First-principles data

Compound & Space group & System & Method & Remark & Result \\
\hline
Zn$_{6}$Se$_{5}$Te & No. 164 & - & revTPSS & - & density of states N(E) averaged over approximately E$_{F}$ ± 0.4 eV 0.188 states/eV per atom \\
GaAl$_{5}$Ag$_{12}$ & No. 189 & - & r²SCAN & - & density of states N(E) averaged over approximately E$_{F}$ ± 0.4 eV 0.262 states/eV per atom \\
Sn$_{3}$NbS$_{2}$Se$_{6}$ & No. 10 & -1% axial strain in the [001] direction & LDA & - & density of states N(E) averaged over approximately E$_{F}$ ± 0.4 eV 0.284 states/eV per atom \\
C4N5Se3 & P-1 & at 4.5 GPa & r²SCAN+D3(BJ) & - & density of states N(E) averaged over approximately E$_{F}$ ± 0.4 eV 0.152 states/eV per atom \\
americium antimonide & No. 166 & - & GGA-PBEsol & - & density of states N(E) averaged over approximately E$_{F}$ ± 0.4 eV 2.296 states/eV per atom; largest atomic spin magnetic moment 6.213 μ_B \\
Ni2MnFe & P4/mmm & - & r²SCAN & - & density of states N(E) averaged over approximately E$_{F}$ ± 0.4 eV 0.745 states/eV per atom; near-E$_{F}$ spin polarization -40.11 %; largest atomic spin magnetic moment 3.313 μ_B \\
Al$_{7}$Pd$_{2}$Y$_{3}$ & No. 166 & -1% axial strain in the [0001] direction & rMS-RPBEl & - & density of states N(E) averaged over approximately E$_{F}$ ± 0.4 eV 0.475 states/eV per atom; energy difference ΔE with respect to the unstrained lattice 1.122 meV/atom; σ$_{uniaxial}$ (tensile > 0) -1.682 GPa \\
Al$_{3}$VZr$_{2}$ & No. 166 & AFM, alternating (10$\bar{1}$1) planes & LDA & - & density of states N(E) averaged over approximately E$_{F}$ ± 0.4 eV 0.903 states/eV per atom; largest atomic spin magnetic moment 0.000 μ_B \\
ZrTiTe6 & P-1 & - & r²SCAN & - & density of states N(E) averaged over approximately E$_{F}$ ± 0.4 eV 0.305 states/eV per atom \\
NbW3S4Se4 & P-6m2 & -1% biaxial strain in the (0001) plane & r²SCAN+D3(BJ) & - & density of states N(E) averaged over approximately E$_{F}$ ± 0.4 eV 0.220 states/eV per atom; energy difference ΔE with respect to the unstrained lattice 3.413 meV/atom; average in-plane stress (tensile positive) -2.713 GPa \\
ZrTa$_{4}$CrB$_{6}$ & No. 10 & - & r²SCAN & - & density of states N(E) averaged over approximately E$_{F}$ ± 0.4 eV 0.265 states/eV per atom; Hill-averaged shear modulus G$_{H}$ 148.9 GPa; E$_{VRH}$ 369.5 GPa; ν$_{H}$ 0.241; longitudinal acoustic velocity (polycrystalline average) 6.346 km/s; polycrystalline transverse sound velocity 3.707 km/s \\
Pt$_{4}$BaO$_{8}$ & No. 166 & - & HSE & doubtful: a missing or small moment may come from starting with too little spin, or none & density of states N(E) averaged over approximately E$_{F}$ ± 0.4 eV 0.402 states/eV per atom \\
Ni$_{4}$Pt$_{4}$Mn$_{3}$ & No. 71 & under biaxial strain of -2.25% in the (001) plane & GGA-PBEsol & not the ground state & density of states N(E) averaged over approximately E$_{F}$ ± 0.4 eV 1.335 states/eV per atom; largest atomic spin magnetic moment 2.969 μ_B; energy difference ΔE with respect to the unstrained lattice 12.09 meV/atom; average in-plane stress (tensile positive) -7.408 GPa \\
Mg4TeSeS10 & P-1 & at 1 GPa & HSE & - & density of states N(E) averaged over approximately E$_{F}$ ± 0.4 eV 0.139 states/eV per atom \\
Ru5Co7 & P3m1 & - & optB86b-vdW & - & density of states N(E) averaged over approximately E$_{F}$ ± 0.4 eV 1.167 states/eV per atom; near-E$_{F}$ spin polarization -19.32 %; largest atomic spin magnetic moment 1.651 μ_B \\
IrMn & P4/mmm & - & HSE & - & density of states N(E) averaged over approximately E$_{F}$ ± 0.4 eV 0.676 states/eV per atom; near-E$_{F}$ spin polarization -23.35 %; largest atomic spin magnetic moment 4.218 μ_B \\
Nb2CrFe3 & P63/mmc & - & LDA & - & density of states N(E) averaged over approximately E$_{F}$ ± 0.4 eV 1.435 states/eV per atom; near-E$_{F}$ spin polarization -7.58 %; largest atomic spin magnetic moment 0.456 μ_B \\
SnIn$_{2}$Zn$_{6}$Sc$_{6}$ & No. 12 & - & r²SCAN & - & density of states N(E) averaged over approximately E$_{F}$ ± 0.4 eV 0.737 states/eV per atom \\
Ni$_{2}$MnRhSe$_{8}$ & No. 12 & pressurized to 1 GPa & r²SCAN & not the ground state & density of states N(E) averaged over approximately E$_{F}$ ± 0.4 eV 0.355 states/eV per atom; near-E$_{F}$ spin polarization 7.35 %; largest atomic spin magnetic moment 3.293 μ_B \\
Sc$_{6}$AsP$_{4}$Bi & No. 12 & constrained to the Y$_{6}$AsP$_{4}$Bi lattice & GGA-PBEsol & - & density of states N(E) averaged over approximately E$_{F}$ ± 0.4 eV 0.210 states/eV per atom \\
NiSr$_{2}$O$_{3}$I & No. 129 & - & GGA-PBEsol & - & density of states N(E) averaged over approximately E$_{F}$ ± 0.4 eV 0.490 states/eV per atom; near-E$_{F}$ spin polarization 12.13 %; Hill-averaged shear modulus G$_{H}$ 22.58 GPa; E$_{VRH}$ 56.20 GPa; elastic stiffness coefficient c$_{11}$ 115.7 GPa; elastic stiffness coefficient c$_{12}$ 45.29 GPa \\
HfTaW6S12Se4 & Imm2 & - & MGGAC & - & density of states N(E) averaged over approximately E$_{F}$ ± 0.4 eV 0.153 states/eV per atom \\
Co$_{6}$Hf$_{4}$CdMg$_{3}$ & No. 6 & - & MS1 & - & density of states N(E) averaged over approximately E$_{F}$ ± 0.4 eV 0.793 states/eV per atom \\
Au$_{3}$Mo$_{4}$O$_{12}$ & No. 204 & under biaxial strain of +1% in the (001) plane & SOGGA & - & density of states N(E) averaged over approximately E$_{F}$ ± 0.4 eV 0.302 states/eV per atom \\